Crystal, Symmetry, Case, Functional, Remark, Result
CuAu-ordered CuInS₂, -, "Pd_In center, 1 out of 8", PBEsol+DMFT, -, largest lasting moment of a d shell in the paramagnet 0.062 μB; largest instantaneous moment of a d shell 0.586 μB
NbIr₂Cu, I4/mmm, "Fe_Cu center, Fe doping level: 20%", PBEsol+DMFT, -, largest lasting moment of a d shell in the paramagnet 2.124 μB; largest instantaneous moment of a d shell 2.517 μB
V3Mn2Co, P4/mmm, -, PBEsol+DMFT, -, largest lasting moment of a d shell in the paramagnet 0.700 μB; largest instantaneous moment of a d shell 1.870 μB; mass enhancement of the quasiparticles 1.740
MoFePt₁₄, P4/mmm, -, PBEsol+DMFT, "doubtful: differences from other cells or methods may come from unequal k-meshes, smearings or other settings", largest lasting moment of a d shell in the paramagnet 2.709 μB; largest instantaneous moment of a d shell 2.851 μB
BaSr2RhO5, Immm, -, PBEsol+DMFT, -, largest lasting moment of a d shell in the paramagnet 0.509 μB; largest instantaneous moment of a d shell 1.387 μB
BaPd2P4, I4/mmm, "O substituting for P, 1 in 16", PBEsol+DMFT, -, largest lasting moment of a d shell in the paramagnet 0.017 μB; largest instantaneous moment of a d shell 0.720 μB
MnFe3N4, I-42m, -, PBEsol+DMFT, -, largest lasting moment of a d shell in the paramagnet 0.895 μB; largest instantaneous moment of a d shell 2.128 μB
NbMoS3Se, P1, -, PBEsol+DMFT, -, largest lasting moment of a d shell in the paramagnet 0.145 μB; largest instantaneous moment of a d shell 1.753 μB; mass enhancement of the quasiparticles 1.111